Calculated properties

formula; case; functional; remark; isotropic hyperfine parameter a(⁶⁹Ga) [MHz]; ⁶⁹Ga anisotropic hyperfine parameter b (A∥ = a + 2b) [MHz]
wurtzite GaN; defect pair of an indium substitutional on gallium and a vacancy on the nitrogen sublattice, charge 0, spin 1/2, about Cs symmetry, nucleus: Ga with 3 N at 1.95 Å, with the most spin; r2SCAN on HSE06 geometries; "the isotropic part lacks core polarization; in a test radical the isotropic part was over 25% off the all-electron value"; 1265; 57.2